[SevenNet-0 (machine-learned potential)] Ag4H3F in I4/mmm (remark: doubtful: it relaxed to a cell whose proportions differ from the given one's by over 8%): formation energy = 0.1 eV atom⁻¹
[r2SCAN+rVV10] IrCu8 in No. 139: volume per atom = 12 Å^3/atom
[PBEsol] Fr2AgBiBr2Cl4 in No. 139: incompressibility = 29 GPa
[LDA] MgPd2Zn3 in No. 191: volume per atom = 15 Å^3/atom
[PET-OMat-S (machine-learned potential)] CsNa2Au3 in No. 123 (remark: without LO-TO splitting): highest Γ-point phonon frequency = 178 1/cm
[LDA] L12 PtPd3, (001) plane strained biaxially by -1%: volume per atom = 14 Å^3/atom
[PBEsol] Rh3Pd3Zn3InGa2 in No. 35, at 4 GPa (remark: without LO-TO splitting): highest Γ-point phonon frequency = 249 1/cm
[HLE16] RbCrTe2 in No. 160: maximum site-projected spin moment = 4.018 μ_B
[PET-OMAD-S (machine-learned potential)] LiYTe2 in No. 166: polycrystalline shear modulus in the Voigt-Reuss-Hill approximation = 22.16 GPa, Hill-averaged Young's modulus = 53.26 GPa, C11 = 66.85 GPa, C12 = 12.27 GPa, C13 = 14.83 GPa, C33 = 51.69 GPa
[HSE06] CdSn4S5 in No. 79 (remark: doubtful: it includes the strain energy of another functional's geometry): formation energy = -0.4 eV atom⁻¹
[r2SCAN] AcAg2BS4 in I222: frequency of the lowest Γ-point optical mode (negative values denote imaginary frequencies) = 14.14 1/cm
[r2SCAN] LuScSi2O7 in No. 5: volume per atom = 12 Å^3/atom